DFT results

## gas-phase protolysis MoH2Cp2 + HI → MoH2CpI + CpH
transition-state theory with Eckart tunneling on r²SCAN-D4//ωB97X-D3(BJ) results
remark: the same calculation in ωB97M-V missed its lab check on rates
base-10 logarithm of the limiting high-pressure rate constant k∞ in cm³ molecule⁻¹ s⁻¹ at 100 °C: -23.9
base-10 logarithm of the limiting high-pressure rate constant k∞ in cm³ molecule⁻¹ s⁻¹ at 200 °C: -21.3
base-10 logarithm of the limiting high-pressure rate constant k∞ in cm³ molecule⁻¹ s⁻¹ at 300 °C: -19.9
base-10 logarithm of the limiting high-pressure rate constant k∞ in cm³ molecule⁻¹ s⁻¹ at 400 °C: -18.9

## a free-standing (110) film of 5 cation layers cut from polar orthorhombic (Pmn21) HfO2, indexed on a 3.4 × 5.1 × 3.8 Å cell, with 2 H2O taken up on each face per 47 Å² cell
LDA on r²SCAN+rVV10 geometries results
remark: not checked against measurements; sensitive to the arrangement of H
absolute vacuum-level difference between the two surfaces: 0.03 eV

## GaN(0001), with OH on three in four of the top Ga atoms and H2O on the rest, band of the O-H stretch of hydrogen-bonded OH bonded to Ga (one mode per cell), 1.0 nm² cell
r²SCAN+rVV10 results
remark: not checked against measurements; the slab has an unscreened polarization field
IIR per cell (E ⊥ surface): 5.7 km/mol

## a-InGaZnO (In:Ga:Zn = 3:1:1), Zn atom (bonded to 4 O at 1.88 to 2.09 Å), undefected host, quenched structure no. 1
HSE06 on r²SCAN geometries results
remark: such values missed their lab check; a learned potential made the glass
nuclear quadrupole coupling constant C_Q of ⁶⁷Zn: 21.8 MHz